Simulation summary

With TPSS, we obtain for a (110)-oriented surface of KAuC2 (P4/mmm) (9.0-Å-thick slab) an EA of 2.7 eV.
Calculations on nitrogen substituting for oxygen in Cs2UO2Cl4 (cesium uranyl chloride) (C2/m) (with 12.5% nitrogen) with HSE06 (remark: doubtful) yield a computed maximum gap around the Fermi energy of 2.094 eV.
Calculations on a neutral Ru-on-Na antisite in NaSr2RuO6 (P21/c) (40-atom cell) with HSE06 yield a computed maximum gap around the Fermi energy of 1.344 eV, a computed gap between the highest occupied and lowest unoccupied levels of 1.344 eV, a total magnetization of the cell of 11 μB and a largest local spin magnetic moment μ_spin of 1.773 μB.
With r²SCAN, we obtain for Hf2ZrFe4Ge4 (C2/m) a near-Fermi-level density of states (DOS, window half-width ≈ 0.4 eV) of 0.549 states/eV per atom, a spin polarization around the Fermi energy of -43.26 % and a largest local spin magnetic moment μ_spin of 2.521 μB.
Calculations on zinc substituting for gallium (6-fold site) in Ca2Ga2O5 (Ima2) (1/8 substitution) with HSE06 yield a computed maximum gap around the Fermi energy of 3.037 eV, a computed gap between the highest occupied and lowest unoccupied levels of 0.423 eV, a total magnetization of the cell of 1 μB and a largest local spin magnetic moment μ_spin of 0.187 μB.
With WC, we obtain for BaSr2Al2SnO9 (P-3m1) a computed electronic band gap of 0.0 eV.
Calculations on the (101) surface of ThCr2Si2-type RbCo2Se2 (I4/mmm) (11.0 Å film) with HSE03 yield an ionization potential (IP) of 4.5 eV.
With HSE06, we obtain for a neutral Rh-on-Nb antisite in Nb6WRh (Pm-3) (32-atom cell) a near-Fermi-level density of states (DOS, window half-width ≈ 0.4 eV) of 0.719 states/eV per atom.
With r²SCAN+D3(BJ), we obtain for neutral zinc on the scandium site (next to 4 Al, 3 Pd and 1 Zn) in Sc4PdZnAl2 (R-3m) (32-site supercell) a near-Fermi-level density of states (DOS, window half-width ≈ 0.4 eV) of 0.558 states/eV per atom.
Calculations on Ti2ZnN MAX phase with HSE06 yield a near-Fermi-level density of states (DOS, window half-width ≈ 0.4 eV) of 0.348 states/eV per atom.
Calculations on ZrSnS3Se (Cm) with TM yield a computed gap between the highest occupied and lowest unoccupied levels of 0.124 eV.
Calculations on a neutral arsenic vacancy (site 2 of 2) in Ga2Al2PAs3 (Pmm2) (32-site supercell) with HSE06 (remark: doubtful: a missing or small moment may come from starting with too little spin, or none) yield a computed maximum gap around the Fermi energy of 1.233 eV, a total magnetization of the cell of 0.000 μB and a largest local spin magnetic moment μ_spin of 0.000 μB.
Calculations on CaSrCd2 (R3m) with PBEsol (remark: doubtful) yield a near-Fermi-level density of states (DOS, window half-width ≈ 0.4 eV) of 0.776 states/eV per atom.
With MACE-MPA-0 (machine-learned potential), we obtain for phosphorus substituting for nitrogen (site 3 of 3) in Hf3Zr2TiN6 (P-3m1) (1/24 substitution) an energy of substitution of 2.4 eV.
With PBEsol, we obtain for lead substituting for tin in KSn2I5 (Fmmm) (1/8 substitution) an energy of substitution of -0.4 eV.
Calculations on tellurium substituting for chlorine in Sb4O5Cl2 (P2_1/c) (1/8 substitution) with r²SCAN+D3(BJ) yield a total magnetization of the cell of 1 μB and a largest local spin magnetic moment μ_spin of 0.430 μB.
With rVV10, we obtain for SrAu2P (I-4m2) a near-Fermi-level density of states (DOS, window half-width ≈ 0.2 eV) of 0.481 states/eV per atom and a mean magnitude of the group velocity on the Fermi surface of 4.034 10⁵ m/s.
Calculations on a (100)-oriented surface of TiWSi (Pnma) (10.0-Å-thick slab) with LDA (remark: doubtful: it includes the strain energy of another functional's geometry) yield a specific surface energy of 3.5 J m⁻².
With HSE06, we obtain for neutral palladium on the lanthanum site in La2IrPd3Ga4 (P-4m2) (30-site supercell) a near-Fermi-level density of states (DOS, window half-width ≈ 0.4 eV) of 0.455 states/eV per atom.
With r²SCAN, we obtain for a (110)-oriented surface of Ta2WMo (P4mm) (9.0-Å-thick slab) a computed electronic band gap of 0.0 eV.
Calculations on a neutral chromium vacancy in CrGe2F6 (P-1) (36-atom simulation cell, with respect to the elemental phases) with r²SCAN+rVV10 (remark: doubtful) yield a defect formation energy of 0.6 eV.
Calculations on a (11-20)-oriented surface of Ba2Au2SnAs (P-6m2) (9.2-Å-thick slab) with r²SCAN+SOC yield a near-Fermi-level density of states (DOS, window half-width ≈ 0.2 eV) of 0.611 states/eV per atom.
With PBEsol, we obtain for a (100) slab of BaCoSi2 (around 10 Å in thickness, indices relative to the ordered structure's axes, outermost Ba exchanged for Sr) a mean nearest-neighbour (NN) spacing of 2.511 Å, a distance between the outermost atomic planes of 8.143 Å and a nearest-neighbor distance between a substituted site and the rest of the film of 3.213 Å.
With r²SCAN, we obtain for neutral hafnium on the palladium site in MgHf3Pd4 (P4/mmm) (32-atom simulation cell, with respect to the elemental phases) a defect formation energy of 2.3 eV.
With HSEsol, we obtain for a (100)-oriented surface of Mn4FeNi5 (C2/m) (11.5-Å-thick slab) a magnetization M of 2.4 μB/atom.
With r²SCAN+SOC, we obtain for Te substituting for Sb (site 3 of 4) in GaAl4AsSb4 (R3m) (1 in 28) (remark: doubtful: it includes the strain energy of another functional's geometry) an energy of substitution of 0.0 eV.
Calculations on NpI3 (Cmcm) with HSE06+D3(BJ) yield a computed electronic band gap of 2.4 eV.
With r²SCAN, we obtain for a neutral copper vacancy in CuSeO4 (copper selenate) (C2/c) (36-site supercell) a total magnetization of the cell of 3 μB and a largest local spin magnetic moment μ_spin of 0.682 μB.
With SevenNet-l3i5 (machine-learned potential), we obtain for arsenic substituting for germanium (9-fold site) in Sc3Pd2Ge4 (C2/m) (1/12 substitution) an energy of substitution of -0.3 eV.
Calculations on niobium substituting for vanadium in Y2VO5 (C2/c) (1/4 substitution) with r²SCAN yield a total magnetization of the cell of 4 μB and a largest local spin magnetic moment μ_spin of 1.463 μB.
With HISS, we obtain for a (010)-oriented surface of Y4N2S2Se (C2/m) (5.7-Å-thick slab) an ionization potential (IP) of 4.8 eV.
With PBEsol, we obtain for a (110)-oriented surface of CsCl-type neptunium monotelluride (7.8-Å-thick slab) a computed electronic band gap of 0.0 eV.